orthorhombic barium titanium oxide by AM05+SOC (remark: doubtful: it includes the strain energy of another functional's geometry) → energy per atom referenced to the R3m structure 0.53 meV atom⁻¹
CsCl-type HfOs, (111) in-plane biaxial strain of -2% by rev-vdW-DF2 → softest optical mode frequency at q = 0 (negative if unstable) 151.9 1/cm